DFT results

Q: What does rev-vdW-DF2+U give for La2Pd3 (Immm)?
A: The density of states within about 0.2 eV of the Fermi level is 0.722 states/eV per atom.

Task: estimate the N12 result for BeCd4S5 (I-4) (at 2 GPa).
Answer: computed smallest direct gap 1.860 eV

Task: estimate the HSE12 result for Ag2In2SeS3 (C2) (+0.5% biaxial strain in the (001) plane).
Answer: lowest optical phonon at the zone centre (negative if imaginary) 36.79 cm⁻¹

Q: What does DFT-PBEsol give for RhCu (R-3m) (cell parameters taken from PtCu)?
A: The net magnetic moment is 0.0 μB/atom.

Q: What does DFT-HSE06 give for Cd3Be2S4Se (R3m) (remark: without LO-TO splitting)?
A: The highest zone-center phonon frequency is 632 cm-1.

Task: estimate the DFT-HSE06 result for Sc2AlN3 (Immm) (-1.5% uniaxial strain parallel to [001]).
Answer: computed band gap 1.6 eV

Q: What does DFT-r2SCAN give for Sr3Fe2PbO9 (P-3m1)?
A: The density of states within about 0.4 eV of the Fermi level is 0.090 states/eV per atom, the spin polarisation near the Fermi level is 87.28 % and the largest spin moment on one atom is 3.342 μB.

Q: What does DFT-r2SCAN give for Sr2CdSe3 (Immm)?
A: The density is 5.141 g/cm³, the mean distance to the nearest neighbour is 2.963 Å, the lattice constant a is 4.291 Å, the lattice constant b is 6.176 Å, the lattice constant c is 12.79 Å and the mean distance from the Se site to its 6 nearest neighbours is 3.048 Å.

Q: What does DFT-HSE06 give for BaSrAg2SbAs (C2/m)?
A: The computed band gap is 0.6 eV.

Task: estimate the DFT-HSE06 result for CsKMgSe2 (I-4m2).
Answer: formation energy -1.1 eV/atom

Task: estimate the DFT-r2SCAN result for Nb6IrPd (I4/mmm).
Answer: density 10.37 g/cm³, mean distance to the nearest neighbour 2.812 Å, lattice constant a 4.649 Å, lattice constant c 12.69 Å and mean distance from the Nb site to its 14 nearest neighbours 3.000 Å

Task: estimate the DFT-PBEsol result for ZnIr2Sn2 (P-3m1).
Answer: bulk modulus 159 GPa

Q: What does DFT-PBEsol give for AlIn3NP2As (Pm)?
A: The density of states within about 0.4 eV of the Fermi level is 0.091 states/eV per atom, the highest zone-centre vibration of the computed cell is 462.4 cm⁻¹ and the energy of mixing from Al4NP2As and In4NP2As in the Pm structure is 51.31 meV/atom.

Q: What does r²SCAN+rVV10 give for HfSnPtSe3S3 (P1)?
A: The formation energy is -0.8 eV/atom.

Task: estimate the LAK result for MnP-type PdSi (Pnma).
Answer: density of states within about 0.2 eV of the Fermi level 0.266 states/eV per atom

Q: What does DFT-HSE06 give for Rb2NaLiZn2O4 (Cm) (remark: doubtful: it includes the strain energy of another functional's geometry)?
A: The energy of mixing from RbLiZnO2 and RbNaZnO2 in the C2/m structure is 13.59 meV/atom.